Simulation summary

compound & symmetry & system & theory & remark & result \\
\hline
HgCdS2 & I-42d & temperature: 300 & Boltzmann equation in r2SCAN+rVV10 & - & mean lattice thermal conductivity at 300 K by the Boltzmann equation in r2SCAN 0.66 W/(m K); lattice thermal conductivity in its worst direction at 300 K by the Boltzmann equation in r2SCAN 0.63 W/(m K); ratio of the best direction's lattice thermal conductivity to the worst's at 300 K by the Boltzmann equation in r2SCAN 1.14; mean width of the phonons, as a share of their frequency, in r2SCAN with dispersion forces at 300 K 5.6 %; share of the lattice thermal conductivity that is tunnelling between modes at 300 K by the Boltzmann equation in r2SCAN 21.71 % \\
orthorhombic ScHfTe$_3$ & Imm2, no. 44 & start: r²SCAN & G0W0@r2SCAN & - & quasiparticle weight Z at the Fermi level by G0W0 from r2SCAN 0.66; narrowing of the bands at the Fermi level by G0W0 from r2SCAN -4 %; occupied bandwidth by G0W0 from r2SCAN 6.51 eV \\
Co20Si3B6 & Fm-3m & - & r2SCAN & - & net moment 0.76 μB per atom \\
tetragonal Au$_4$Be$_3$ & I4/mmm, no. 139 & - & PBEsol & - & resistivity at 300 K 9.6 μΩ cm \\
orthorhombic W$_2$RhIr & Pmm2, no. 25 & - & r2SCAN & - & density 18.67 g/cm³; energy above competing phases 24 meV/atom; cohesive energy 7.35 eV/atom; states at Fermi level 0.64 per eV per atom \\
rhombohedral In$_6$MoO$_{12}$ & R$\bar{3}$, no. 148 & - & HSE06 & - & calculated band gap 3.67 eV \\
rhombohedral TmGeO & R$\bar{3}$m, no. 166 & - & r2SCAN with the gap of HSE06, with independent particles & - & film's extinction coefficient k at 365 nm 1.31; film's refractive index n at 365 nm 3.83 \\
monoclinic Cu$_2$SiTe$_3$ & Cc, no. 9 & (001) slab & r2SCAN & may be polar & surface energy 0.39 J/m² \\
Sc3Au3SnGe2 & P3m1 & gap: HSE06, wavelength: 365, period: 100, width: 30, height: 150 & r2SCAN with the gap of HSE06, with independent particles & - & film's refractive index n at 365 nm 3.01; film's extinction coefficient k at 365 nm 2.86 \\
monoclinic ordered CuMgHg$_{1.5}$Cd$_{0.5}$GaTe$_5$ & C2, no. 5 & - & r2SCAN+rVV10 & - & density 6.15 g/cm³; energy above competing phases 18 meV/atom; cohesive energy 2.74 eV/atom \\
stannite-type copper magnesium tin sulfide & - & - & an optimally tuned hybrid (PBE-based) & - & tuned share of exact exchange at short range 24.4 %; spread of the Wannier function that it's tuned on 3.64 Å² \\
trigonal KZnGaSi$_3$As$_2$Se & P3m1, no. 156 & - & r2SCAN & - & volume 23.1 Å³ per atom \\